fourth transition state in the aqueous cleavage of the Si-Si bond of SiH(OSiH3)(SiH3)-SiH3 (a cluster model of silicon's native oxide) by F⁻, 3 further explicit waters, etchant at 1 mol/L, associative path; at this point: H transfer
functional: ωB97M-V/SMD//B3LYP-D4
charge of the central Si in Knizia's intrinsic atomic orbital scheme: 1.26 e
net atomic charge of the leaving Si from IAO population analysis: -0.07 e

third transition state in the aqueous cleavage of the Si-Si bond of Si(OSiH3)2(SiH3)-SiH3 (a cluster model of silicon under its native oxide) by OH⁻, 3 further explicit waters, etchant at 1 mol/L, associative path; at this point: H transfer
functional: ωB97M-V/SMD//B3LYP-D4
charge of the central Si in Knizia's intrinsic atomic orbital scheme: 1.50 e
net atomic charge of the leaving Si from IAO population analysis: -0.10 e

3rd TS of Si-Ge scission in SiGe wet etching (etchant HF, water solvent, cluster model Si(GeH3)F2-GeH3), 3 further explicit waters, etchant at 1 mol/L, associative path; at this point: 2 H transfers
functional: ωB97M-V/SMD//B3LYP-D4
charge of the central Si in Knizia's intrinsic atomic orbital scheme: 1.69 e
net atomic charge of the leaving Ge from IAO population analysis: -0.35 e

third transition state in the aqueous cleavage of the Si-Si bond of SiH3-SiH3 (a cluster model of silicon) by water (helped by ethylenediamine), 3 further explicit waters, etchant at 1 mol/L, associative path; at this point: H transfer
functional: ωB97M-V/SMD//B3LYP-D4
charge of the central Si in Knizia's intrinsic atomic orbital scheme: 1.02 e
net atomic charge of the leaving Si from IAO population analysis: -0.31 e

second transition state in the aqueous cleavage of the Si-Si bond of SiH(OH)2-SiH3 (a cluster model of silicon) by water, 3 further explicit waters, in pure water, direct path with no adduct; at this point: 2 H transfers
functional: ωB97M-V/SMD//B3LYP-D4
charge of the central Si in Knizia's intrinsic atomic orbital scheme: 1.68 e
net atomic charge of the leaving Si from IAO population analysis: -0.14 e

third intermediate in the aqueous cleavage of the Si-Ge bond of SiF3-GeH3 (a cluster model of SiGe) by OH⁻, 3 further explicit waters, etchant at 1 mol/L, associative path; at this point: with the bond broken and a new group on the center
functional: ωB97M-V/SMD//B3LYP-D4
charge of the central Si in Knizia's intrinsic atomic orbital scheme: 2.12 e
net atomic charge of the leaving Ge from IAO population analysis: -0.39 e
WBI(Si–O, new bond): 0.90

third transition state in the aqueous cleavage of the Si-Ge bond of Si(GeH3)(OH)2-GeH3 (a cluster model of SiGe) by HF with acetic acid, 3 further explicit waters, etchant at 1 mol/L, its parts already together, associative path; at this point: 2 H transfers
functional: ωB97M-V/SMD//B3LYP-D4
charge of the central Si in Knizia's intrinsic atomic orbital scheme: 1.61 e
net atomic charge of the leaving Ge from IAO population analysis: -0.21 e

the intermediate in the aqueous cleavage of the Si-As bond of SiH2(OH)-AsH2 (a cluster model of arsenic-doped silicon) by water, 3 further explicit waters, in pure water, direct path with no adduct; at this point: with the bond broken and a new group on the center
functional: ωB97M-V/SMD//B3LYP-D4
charge of the central Si in Knizia's intrinsic atomic orbital scheme: 1.39 e
net atomic charge of the leaving As from IAO population analysis: -0.59 e